Calculated properties

Y2CoPdC (space group P4/mmm); r2SCAN; lattice constant a 4.966 Å; cell parameter along the c axis 3.569 Å
MgMn5O8 (space group I-4m2, no. 119), substitutional Fe on the Mn site (Fe_Mn) (site 1 of 2), 1 of 10 replaced; B3PW91 (remark: not the ground state; doubtful); calculated width of the largest electronic gap close to EF 1.873 eV; calculated HOMO-LUMO gap 1.873 eV
W3CrB4 (space group P1, no. 1), substitutional Ga on the B site (Ga_B) (site 4 of 4), 1 of 16 replaced; HSE06; ΔE_sub 2.81 eV
RbFeS2 (space group C2/m, no. 12), substitutional Br on the S site (Br_S) (2-fold site), 1 of 20 replaced; PBEsol; lattice constant a 8.518 Å; unit-cell edge length b 11.43 Å; cell parameter along the c axis 5.170 Å; average nearest-neighbor distance at the 2-coordinate dopant site 2.426 Å; change in average atomic volume 1.296 %
Mg14NiSn (space group Amm2, no. 38), neutral interstitial Sn (Sn_i), cell size N_atoms = 32; SCAN+rVV10; density of states within about 0.4 eV of the Fermi energy 0.387 states/eV per atom
Y2Sc4InN7 (space group C2/m, no. 12); PBEsol; calculated width of the largest electronic gap close to EF 0.447 eV; calculated HOMO-LUMO gap 0.447 eV
AuAg4In, film with its surfaces parallel to the (100) planes, around 13 Å in thickness, indices relative to the ordered structure's axes, outermost Ag exchanged for Ni; r2SCAN; electron work function 4.64 eV
Ni2Ru2Co4Si3Ge (space group Pm, no. 6); r2SCAN; formation energy from the elements -0.31 eV per atom
Rb2TiBr4I2 (010) surface (space group C2/m, no. 12), thickness t = 11.2 Å; PBEsol; surface formation energy 0.08 J/m^2
Ag2Al3 (0001) surface (space group R-3m, no. 166), thickness t = 10.8 Å; EAM (force field); surface formation energy 1.06 J/m^2
Zr3TiN4 (space group I4/mmm, no. 139); HSE06; density of states within about 0.2 eV of the Fermi energy 0.315 states/eV per atom
NiAlP (110) surface (space group F-43m, no. 216), thickness t = 7.7 Å; r2SCAN; density of states within about 0.2 eV of the Fermi energy 0.195 states/eV per atom
RuNi2Cu (space group R3m, no. 160); GAM; density of states within about 0.2 eV of the Fermi energy 1.338 states/eV per atom; average band velocity magnitude at EF 2.507 10⁵ m/s; near-EF spin polarization -30.97 %; largest single-site spin moment (m_max) 0.688 μ_B
YPd4Au3 (space group Pmma); HSE06; density of states within about 0.4 eV of the Fermi energy 0.240 states/eV per atom
Nb6FeSn2 (space group P31m, no. 157), substitutional As on the Sn site (As_Sn), 1 of 6 replaced; r2SCAN; density of states within about 0.4 eV of the Fermi energy 0.663 states/eV per atom
Hf2Ti2VN5 (space group R-3m, no. 166); PBEsol; formation energy from the elements -1.71 eV per atom